Computed values

When tetragonal ordered GeS₀.₅Se₀.₅ (P4/nmm) is calculated with SevenNet-l3i5 (machine-learned potential), the formation enthalpy is -0.21 eV/atom.